C3H5N3O8 (Cmc21), at 8 GPa by r2SCAN+D3(BJ) (remark: without LO-TO splitting) → maximum zone-center phonon frequency (no LO-TO splitting) 3283 cm^-1
hexagonal Al$_{3}$NiRu$_{2}$U$_{3}$ (P-62m, No. 189) by MACE-MPA-0 (machine-learned potential) (remark: without LO-TO splitting) → maximum zone-center phonon frequency (no LO-TO splitting) 337 cm^-1
tetragonal Co$_{12}$NbTaTi$_{2}$ (P4/mmm, No. 123) by SevenNet-0 (machine-learned potential) (remark: without LO-TO splitting) → maximum zone-center phonon frequency (no LO-TO splitting) 244 cm^-1
monoclinic Cd$_{5}$Zn$_{2}$Hf$_{4}$ (P2/m, No. 10) by GGA-PBEsol (remark: without LO-TO splitting) → maximum zone-center phonon frequency (no LO-TO splitting) 206 cm^-1
orthorhombic NiRu$_{5}$Nb$_{2}$ (Pmmm, No. 47) by PET-OMat-S (machine-learned potential) (remark: without LO-TO splitting) → maximum zone-center phonon frequency (no LO-TO splitting) 212 cm^-1
CaPdAl2Ge (I4mm) by SevenNet-0 (machine-learned potential) (remark: without LO-TO splitting) → maximum zone-center phonon frequency (no LO-TO splitting) 281 cm^-1
VMnIrCo (Pmmm) by GGA-PBEsol (remark: without LO-TO splitting) → maximum zone-center phonon frequency (no LO-TO splitting) 262 cm^-1
PbHgSeTe (Pmm2) by r²SCAN (remark: without LO-TO splitting) → maximum zone-center phonon frequency (no LO-TO splitting) 135 cm^-1